First-principles data

diamond cubic Si (Fd-3m), nearest-neighbor Sn_Si–B_Si pair, charge -1, C3v symmetry, local vibrational mode: the highest of 2, 2-fold degenerate by r2SCAN meta-GGA => mode frequency (harmonic) 649 1/cm, harmonic vibrational frequency (64-site supercell, single k-point) 654 1/cm, harmonic LVM frequency for ¹⁰B instead of ¹¹B at the defect B site 674 1/cm
reaction CH3CH2CH3* → CH3CH2CH2* + H* on CsCl-type RuSi(110) by non-spin-polarized r²SCAN+rVV10//rev-vdW-DF2 (remark: the same calculation in rev-vdW-DF2 missed its lab check; these minima needn't be the lowest) => forward reaction barrier relative to the local minimum directly before the TS 1.045 eV, reverse barrier from the local minimum just after the transition state 0.064 eV
wurtzite GaN containing 16.7 at.% indium relative to total cations, (0001) film, εxx = εyy = +1%, single SQS cell (Ga40In8N48) by r²SCAN+rVV10 => effective coordination number of Ga 4.0, average bond length of Ga 1.962 Å, effective coordination number of In 4.0, average bond length of In 2.130 Å, effective coordination number of N 3.9, average bond length of N 1.980 Å
TaReSi (Ima2), r2SCAN structure, axes c < a < b by r2SCAN meta-GGA => Sharvin conductance per unit area through the (001) plane 0.114 ×10¹⁵ S/m², Sharvin conductance per unit area through the (100) plane 0.150 ×10¹⁵ S/m², Sharvin conductance per unit area through the (010) plane 0.165 ×10¹⁵ S/m², Sharvin conductance per unit area through the (110) plane 0.157 ×10¹⁵ S/m², Sharvin conductance per unit area through the (101) plane 0.151 ×10¹⁵ S/m², Sharvin conductance per unit area through the (011) plane 0.139 ×10¹⁵ S/m²
Si(001)-2×1 with H background coverage around the reaction site and one C atom just beneath that site, reaction Si2H6(g) → SiH3* + SiH3* (dissociative adsorption) at the two atoms of one dimer (bare Si and bare Si), 2.36 nm² surface cell by HSE06-D3(BJ)//r²SCAN+rVV10 with a ωB97M-V cluster correction (remark: not checked against measurements) => adsorption energy before reaction (negative if bound) -0.61 eV, overall reaction energy, from the separated reactants to the product -2.80 eV
wurtzite GaN (P6_3mc), K_Ga, total magnetic moment 2 μB for q = 0 and 1 μB for q = -1 by r2SCAN meta-GGA (remark: the spin is unsure; from an extrapolated curve; such barriers missed their lab check, and real ones can be far lower) => classical hole capture barrier at charge -1 from the configuration coordinate diagram 0.19 eV
gaseous SnCl4(PH3), name: tetrachloro(phosphine)tin by binary-encounter-Bethe (BEB) theory on Hartree-Fock orbitals with an ωB97M-V threshold (remark: not checked against measurements) => σ_ion (total, electron impact, 100 eV) 18.7 Å², σ_ion (total, electron impact, 200 eV) 14.3 Å², σ_ion (total, electron impact, 500 eV) 8.11 Å², σ_ion (total, electron impact, 1000 eV) 4.84 Å²
dissociation of adsorbed CH3CCCCH into adsorbed CH2CCCCH and H on Mo(110) by harmonic transition-state theory on RPBE//rev-vdW-DF2 => 200 °C forward rate constant, log10(k/s⁻¹) 6.4, 300 °C forward rate constant, log10(k/s⁻¹) 7.6, 400 °C forward rate constant, log10(k/s⁻¹) 8.4, log10 of the backward rate constant in site⁻¹ s⁻¹ at 300 °C and unit coverages 7.8, log10 γ at 300 °C, γ = reaction probability per gas-surface collision 0.0
the reaction Si2H6* + Br* → SiH3SiH2* + HBr* on Si-terminated C54-TiSi2(111) precovered with 8.8 Br per nm², 1.36 nm² cell by RPBE//rev-vdW-DF2 (remark: the surface itself rearranges; the layer has a lower arrangement that the search missed; the barrier may be too high, as the path starts above the reactants' lowest state; the layer rearranges into a lower form than its reference; the search may have missed a lower arrangement of the layer; may include a further rebuilding of the surface; the layer is metastable) => Ea relative to separately adsorbed reactants 2.53 eV
single Cu interstitial in bond-switching amorphous SiO2 of ordinary density, net charge 0, mean of the cells by DD-PBE0 on r²SCAN geometries (remark: not checked against measurements; the glass is a bond-switching model) => diffusion barrier for 10 Å of travel starting at the global-minimum site 0.52 eV
corundum-type Ga2O3, C_i by r2SCAN meta-GGA => nearest-neighbour C–O distance, charge state +4 1.30 Å, nearest-neighbour C–O distance, charge state +2 1.45 Å, nearest-neighbour C–O distance, charge state -1 1.35 Å, nearest-neighbour C–O distance, charge state -2 1.45 Å
gas-phase reaction SiH(OMe)3 → SiH(OMe)2 + OMe by a collision-limit estimate on ωB97M-V//PBE0-D3(BJ) (remark: not checked against measurements) => log10 k∞ (s⁻¹), upper bound, 200 °C -36.7, log10 k∞ (s⁻¹), upper bound, 300 °C -26.9, log10 k∞ (s⁻¹), upper bound, 400 °C -20.1
[Cu(C3H4N2)(H2O)2]⁺ dissolved in water, distorted T-shaped, singlet, ligand bound by 1 ring N, protonated at ring N; ligand, in any protonation state: imidazole by ωB97M-V/SMD//B3LYP-D4 with no outer waters => energy of the highest occupied molecular orbital -8.844 eV, energy of the lowest unoccupied molecular orbital (which may be diffuse) 0.556 eV, solvation energy ΔE_solv in implicit solvent -261.0 kJ mol⁻¹, molecular dipole moment referenced to the center of mass 4.77 D
bond scission of adsorbed SiH3SiH2 that gives SiH3* and SiH2* on the Si-terminated (10-12) surface of TaSi2 by RPBE//rev-vdW-DF2 (remark: not checked against measurements) => ΔE_rxn (species adsorbed separately) -0.31 eV
Si-O bond-breaking step in the hydrolysis of Zr silicate by liquid water (cluster model Si(OH)3-OZr(OH)3), 3 additional explicit water molecules, pure water, associative mechanism by ωB97M-V/C-PCM//B3LYP-D4 (remark: this method missed its lab check; the metal has fewer neighbors than in many solids, so may react far more easily than its film; the metal may hold too few waters; forms with a further bridge, which can be much lower, were left out) => free energy of activation ΔG_act (25 °C, max. rise from reactants or any prior minimum) 89.3 kJ mol⁻¹, log10 of the per-bond transition state theory rate in s⁻¹ at 25 °C in pure H2O -2.8
Rh (Fm-3m), substitutional P solute on the Rh site at a coherent (111) twin boundary by RPBE on r²SCAN geometries (remark: not checked against measurements; a lower structure may be missing) => E_seg at the site nearest the fault plane, negative for binding -0.071 eV, E_seg at the most stable site near the fault, negative for binding -0.071 eV
neutral He atom interacting with a neutral Ta atom in vacuum, spin-polarized (unrestricted), lowest state found by scalar-relativistic r²SCAN => total spin squared ⟨S²⟩ at an interatomic distance of 2.4 Å 3.80, total spin squared ⟨S²⟩ at an interatomic distance of 2.6 Å 3.80, total spin squared ⟨S²⟩ at an interatomic distance of 2.8 Å 3.80, total spin squared ⟨S²⟩ at an interatomic distance of 3 Å 3.79, total spin squared ⟨S²⟩ at an interatomic distance of 3.25 Å 3.78
V_O–Cl complex near the a-SiO2/a-InGaZnO4 interface, model 2, in the amorphous SiO2, 1.7 Å away from interface 1 by HSE06 hybrid DFT (remark: one site in one model; includes a wider rearrangement of the stack; a nearby site is lower; a lower state of another sort isn't counted; not checked against measurements) => energy required to remove the Cl atom to a free atom, with the Fermi level at the VBM of amorphous InGaZnO4 2.10 eV, energy released on binding a free Cl atom, with the Fermi level at mid-gap of amorphous InGaZnO4 3.41 eV
clean anatase TiO2(101) surface, ordered monolayer of the phosphonic acid C12H11O3P (R-PO(OH)2 → RPO3H* + H*, R = biphenyl-4-yl, H* on a surface anion) by optB88-vdW on rev-vdW-DF2 geometries (remark: not checked against measurements; a small difference, which magnifies errors; at one density or more, not every molecule is bonded to the surface; at one density or more, protons moved, so the layer isn't quite the equation's product) => differential reaction energy per molecule from 3.45 to 5.17 molecules/nm² (negative = favorable) -0.7 eV
clean TiN (100) facet, reaction Mo(PhEt)2 → C16H19Mo* + H* (by C-H scission, on the surface's metal atoms; Mo(PhEt)2 = bis(ethylbenzene)molybdenum) at a full inhibitor layer of 3-hexyne (bound by hexyne → C6H9* + ½ H2; 2.8 per nm²), less one molecule per cell,, 1.78 nm² supercell by optB88-vdW//r²SCAN+rVV10 (remark: not checked against measurements; a structure isn't fully relaxed; an unconfirmed saddle) => ETS − E(separated reactants) 0.31 eV, change in transition-state energy due to the inhibitor (inhibited − uninhibited, most favorable site on each) 0.42 eV
Si–N hydrolysis of SiH3-NHSiH3 (H-rich nitride/polysilazane cluster model) in pure water, extra explicit H2O: 3, medium: pure water, path: associative, not the lowest found by DLPNO-CCSD(T)/CBS//B3LYP-D4 plus ωB97M-V/SMD solvation (remark: this method missed its lab check; ωB97M-V's Si-N barriers are far below those from measured etch rates) => free energy of activation ΔG_act (25 °C, max. rise from reactants or any prior minimum) 116.5 kJ mol⁻¹
antipolar Pbca phase of ZrO2 with 6.25% of the cations replaced by Y, another 3.12% by Ge and 1.56% of the O atoms removed for charge compensation, zero external stress, random alloy modelled by one Zr29Y2GeO63 SQS by HSE06 on r²SCAN+rVV10 geometries (remark: not checked against measurements) => energy of the highest filled state with respect to the polar Pca2_1 phase's, with the anions as the alignment reference -0.16 eV, conduction-band offset relative to the polar Pca21 phase (anion-aligned) -0.11 eV
β-Si3N4, Se_N, N site in a shell of 3 Si, mean radius 1.74 Å, charge states -2 and -3 with net moments of 1 μB and 0 μB respectively by r2SCAN meta-GGA (remark: it has rearranged away from the named sites; one charge is never the lowest (negative U); such values missed their lab check) => relaxation energy in charge state -2, from the equilibrium geometry of charge state -3 1.34 eV, relaxation energy in charge state -3, from the equilibrium geometry of charge state -2 1.01 eV
layered hexagonal AlN (layers constrained to be planar) with 25% of all cations replaced by In, exclusively in alternate basal planes, Al36In12N48 periodic cell, no epitaxial constraint, relaxed lattice by HSE06 on r²SCAN+rVV10 geometries (remark: not checked against measurements) => VBO vs. wurtzite phase, anion-site alignment 0.53 eV, CBM offset from the wurtzite phase with alignment at the anions 0.32 eV